NbRuIrCo (space group Pmmm) by HSE => density of states within about 0.2 eV of the Fermi level 0.467 states/eV per atom, mean Fermi velocity 5.956 10⁵ m/s, shear modulus (Hill average) 178.4 GPa, Young's modulus (Hill average) 448.1 GPa, Poisson's ratio (Hill average) 0.256, longitudinal speed of sound in a polycrystal 6.310 km/s
Hf2Pd3Ag (space group P4mm), +1% [001] uniaxial strain, lateral dimensions fixed by BEEF-vdW => density of states within about 0.2 eV of the Fermi level 0.394 states/eV per atom, energy relative to the unstrained cell 1.179 meV/atom, uniaxial stress, positive in tension 2.081 GPa
Pt5In (space group P-62m) by GGA-PBEsol => density of states within about 0.2 eV of the Fermi level 1.085 states/eV per atom
CaLa2Ga3 (space group P4/mmm) by HSE => density of states within about 0.2 eV of the Fermi level 0.574 states/eV per atom, shear modulus (Hill average) 29.49 GPa, Young's modulus (Hill average) 73.41 GPa, elastic constant C11 70.70 GPa, elastic constant C12 32.74 GPa, elastic constant C13 37.77 GPa
TiMoSi3C5 (space group P3m1) by HSE => density of states within about 0.2 eV of the Fermi level 0.218 states/eV per atom
TiTaSi2 (space group Immm) by r²SCAN => density of states within about 0.2 eV of the Fermi level 0.421 states/eV per atom, mean Fermi velocity 6.013 10⁵ m/s, Drude plasma energy (mean over directions) 5.520 eV, resistivity times mean free path, ρλ (mean over directions) 11.61 10⁻¹⁶ Ω m²
HfRu2Si2 (space group I4/mmm) by r²SCAN => density of states within about 0.2 eV of the Fermi level 0.301 states/eV per atom
VWP2 (space group Imm2) by r²SCAN+D3(BJ)-ATM => density of states within about 0.2 eV of the Fermi level 0.475 states/eV per atom, mean Fermi velocity 4.141 10⁵ m/s, Drude plasma energy (mean over directions) 4.187 eV, resistivity times mean free path, ρλ (mean over directions) 12.94 10⁻¹⁶ Ω m²
TiNbGa6 (space group P4/mmm) by vdW-DF3-opt1 => density of states within about 0.2 eV of the Fermi level 0.233 states/eV per atom
Ti4WRu3 (space group P4/mmm) by r²SCAN+rVV10 => density of states within about 0.2 eV of the Fermi level 0.493 states/eV per atom
L21 HfPd2Sn by r²SCAN => density of states within about 0.2 eV of the Fermi level 0.377 states/eV per atom, mean Fermi velocity 5.538 10⁵ m/s
Ta3W3N4 (space group P4mm) by LDA => density of states within about 0.2 eV of the Fermi level 0.289 states/eV per atom
AgY2Sc (space group P4/mmm) by LDA => density of states within about 0.2 eV of the Fermi level 1.520 states/eV per atom, mean Fermi velocity 2.258 10⁵ m/s
Ge2Si3C3 (space group Pm) by r²SCAN => density of states within about 0.2 eV of the Fermi level 0.162 states/eV per atom
Mo5W (space group P4/mmm) by LDA (remark: doubtful) => density of states within about 0.2 eV of the Fermi level 0.558 states/eV per atom
MnNi3Ga2 (space group P-3m1), +1.5% biaxial strain in the (0001) plane by HSEsol => density of states within about 0.2 eV of the Fermi level 0.368 states/eV per atom, spin polarisation near the Fermi level -37.43 %, largest spin moment on one atom 4.135 μB